When the splitting of Si3H8* into SiH3SiH2* and SiH3* on the (010) face of NiSi terminated by nickel and silicon (b the shortest axis, c the longest) is calculated with harmonic transition-state theory on r²SCAN+rVV10//rev-vdW-DF2 (remark: the same calculation in rev-vdW-DF2 missed its lab check on barriers; a pose with a barely broken bond is lower), the 300 °C reverse rate constant per site at unit coverages, log10(k/s⁻¹) is -2.8. We ran harmonic transition-state theory on RPBE//rev-vdW-DF2 on HCOOH* → CHOH* + O* on Ir(111) precovered with 7.8 CO/nm² (surface cell area 1.03 nm²) (remark: the layer rearranges into a higher form than its reference, and a lower one may exist; the barrier may be too high, as the path starts above the reactants' lowest state) and found that its 300 °C reverse rate constant per site at unit coverages, log10(k/s⁻¹) is 5.1. When the SiH2I2* → SiHI2* + H* step on a CoSi(100) slab with Co/Si termination and 3.2 Me-amd per nm² already adsorbed (1.56 nm² cell, Me-amd: N,N'-dimethylacetamidinate) is calculated with harmonic transition-state theory on RPBE//rev-vdW-DF2 (remark: the layer rearranges into a lower form than its reference; the layer has a lower arrangement that the search missed; the barrier may be too low, as DFT didn't follow the whole path), the 300 °C reverse rate constant per site at unit coverages, log10(k/s⁻¹) is -1.7. We ran harmonic transition-state theory on r²SCAN+rVV10//rev-vdW-DF2 on N2O(ads) → NO(ads) + N(ads) on acetylacetonate-covered Mo(110) (2.3 ligands/nm²) (1.75 nm² cell, acac: acetylacetonate) (remark: the same calculation in rev-vdW-DF2 missed its lab check on clean surfaces' barriers; the layer has a lower arrangement that the search missed; the barrier may be too high, as the path starts above the reactants' lowest state; the layer rearranges into a higher form than its reference, and a lower one may exist) and found that its 300 °C reverse rate constant per site at unit coverages, log10(k/s⁻¹) is -13.1 and its common logarithm of the reaction probability per surface collision from the gas phase at 300 °C, layer blocking not included is 0.0.